Calculated properties

[HSEsol] CdZn4SeTe4 (space group Imm2), (100) surface, 8.6 Å film: theoretical E_g (direct) = 2.485 eV
[DFT (PBEsol)] MgAgSn (space group F-43m), (110)-oriented surface, t_film = 13.7 Å: electronic density of states near the Fermi level (within about 0.2 eV) = 0.482 states/eV per atom
[r²SCAN+rVV10] WMo2VTe8 (space group P3m1): lattice parameter along the a axis = 3.555 Å, c-axis lattice parameter = 28.26 Å
[TASK] SrGa2Al (space group Pnma), (001)-oriented surface, t_film = 17.2 Å: theoretical E_gap = 0.0 eV